1. LiHf₂N₃ (C2/m, monoclinic): evGW0@r²SCAN calculated bandgap energy 2.87 eV
2. Pb₄CdSeS₂Te₂ (C2/m, monoclinic): SevenNet-0 (machine-learned potential) volume 29.4 Å^3/atom
3. VGeO₄ (I4₁md, tetragonal), (110) surface, 8.9 Å thick layer: r²SCAN ionization potential 6.12 eV
4. Sc₂PdAg (Fm3̄m, cubic), neutral point defect Sc_Pd, 32-atom supercell: MS-B86bl electronic density of states near the Fermi level (within about 0.4 eV) 0.792 states/eV per atom